According to GGA-PBE, RbCuScN2 [P-4m2] (uniaxially strained by +1% along [100]) has a volume of 19.2 Å³ per atom. At the PET-MAD-S 1.6 (machine-learned potential) level, InGaO3 [R3c] (-1.6% isotropic strain within the (11-20) plane) shows an energy relative to the unstrained cell of 5.533 meV/atom and a mean in-plane stress, positive in tension of -5.228 GPa.